Computed values

bare Co(0001), surface Co atom (bonded to 9 Co, and to C of the adsorbate; level with the adsorbate-free surface's top heavy atom) beside intact adsorbed RuCp2, coverage 1.19 per nm² by r2SCAN on r2SCAN+rVV10 geometries (remark: partly dissociated, with a bond stretched by over 18%; at best metastable, as a reacted form is lower) -> Bader charge of Co (ground state) 0.09 e, Bader charge of Co (with the core hole, counting its charge) -0.02 e, local spin moment of Co (ground state) 1.83 μB, local spin moment of Co (with the core hole) 0.46 μB